compound	symmetry	case	theory	remark	residual resistivity [μΩ cm]	residual resistivity per defect concentration [μΩ cm per % of sites]
ZrN	Fm-3m	randomly placed F atoms on N sites, 12.0 per 100 lattice sites, or 24% of the N sites, atoms at rest, averaged over directions	PBEsol + Kubo-Greenwood	many defects may have changed form on relaxing	123	10
cubic NiAl	#221	random distribution of Nb on the Al sublattice, Mott two-current model, 6.1 in every 100 lattice sites, equivalent to 12% of Al sites, spins initialized ferromagnetically, lattice vibrations neglected, direction-averaged	r²SCAN + Kubo-Greenwood on PBEsol geometries	spin mixing could raise it; some moments ended antiparallel, which may not be the lowest order; this functional tends to overestimate metals' moments	71.5	12